First-principles data

Q: What does r2SCAN+U give for the (101) V6NbMg13F40 surface [Pmmm] (remark: may be polar)?
A: The surface formation energy is 1.0 J/m2.

Task: estimate the r2SCAN+rVV10 result for a neutral Te vacancy defect in BiHg2K12Te5 [R-3m].
Answer: change in total supercell magnetisation on introducing a vacancy 0.32 Bohr magnetons